{"compound": "3C-SiC", "space_group": "F-43m, No. 216", "system": "silicon-site chromium (Cr_Si), 3C polytype, charge +1, spin 1/2, about D2d symmetry, nucleus: Si with 4 C at 1.88 to 1.89 Å, 4.36 Å from the atom with the most spin, mean of 4 alike", "method": "hybrid DFT (HSE06)", "remark": "the isotropic part lacks core polarization", "²⁹Si isotropic hyperfine coupling constant [MHz]": -0.79, "b(²⁹Si) (A∥ = a + 2b) [MHz]": -0.23}
{"compound": "c-Si", "system": "complex of a gold substitutional and an indium substitutional (Au_Si–In_Si), charge 0, spin 1, about C3v symmetry, nucleus: Si with 3 Si at 2.33 to 2.35 Å and 1 In at 2.54 Å, 4.26 Å from the atom with the most spin, mean of 3 alike", "method": "r2SCAN on HSE06 geometries", "remark": "the ground state is unsure; the isotropic part lacks core polarization", "²⁹Si isotropic hyperfine coupling constant [MHz]": -7.59, "b(²⁹Si) (A∥ = a + 2b) [MHz]": -2.91}